At the RPBE level, an Al monomer at a close-packed step on V(110) (remark: the same calculation in r2SCAN+rVV10 missed its lab check on barriers; the program warned about an electronic state) shows a terrace hopping barrier, upper terrace of 0.118 eV, a Schwoebel barrier for hopping over the step edge (descent saddle less terrace saddle) of 0.867 eV and an Ehrlich–Schwöbel barrier via atomic exchange (saddle-point energy at the step minus that on the terrace) of 0.033 eV.
According to DFT (PBEsol), the Ni monomer at an A step (square microfacet) on Ir(111) (remark: the same calculation in r2SCAN+rVV10 missed its lab check on barriers; functionals disagree on its spin) has a terrace hopping barrier, upper terrace of 0.213 eV, a diffusion barrier for hopping along the lower step edge of 0.876 eV, a step-descent barrier by hopping, from the upper step edge of 0.447 eV, a Schwoebel barrier for hopping over the step edge (descent saddle less terrace saddle) of 0.119 eV, an Ea for step descent by exchange (initial state at the upper step edge) of 1.085 eV and an Ehrlich–Schwöbel barrier via atomic exchange (saddle-point energy at the step minus that on the terrace) of 0.758 eV.